Computed values

Na2HgMnCl6 (R3, no. 146), magnetic ordering: ferromagnetic by v2-sregTM → net magnetization 0.50 μ_B/atom
Ru3Co4Ga (P4/mmm, no. 123), fixed Fe3Co4Ga cell by PBEsol → net magnetization 0.86 μ_B/atom
MnAgCuAl (F-43m, no. 216) by r2SCAN → net magnetization 0.98 μ_B/atom
RhPd3 (Pmmn, no. 59) by r2SCAN (remark: doubtful: the run may have ended in a false, metastable or unconverged electronic or spin state) → net magnetization 0.00 μ_B/atom
CoIr4Fe3 (I4/mmm, no. 139) by optB88-vdW → net magnetization 0.81 μ_B/atom
W2Fe3Si (P63/mmc), spins parallel by LDA → net magnetization 0.62 μ_B/atom
MgCdCo2O4 (Cmmm, no. 65) by PBEsol+SOC → net magnetization 0.73 μ_B/atom
Co2FeB2 (P4/mbm) by LAK (remark: doubtful: it relaxed to a cell whose proportions differ from the given one's by over 8%) → net magnetization 1.15 μ_B/atom
Ru2Co3Ga (Cmmm) by vdW-DF-cx → net magnetization 0.45 μ_B/atom
Mn2Ti2CSi2 (I4/mmm, no. 139) by PBEsol → net magnetization 0.27 μ_B/atom
BaCrS2 (P4/nmm) by r2SCAN → net magnetization 1.00 μ_B/atom
copper metavanadate (CuV2O6) (P-1, no. 2), -1.6% (001) biaxial strain by PBEsol → net magnetization 0.11 μ_B/atom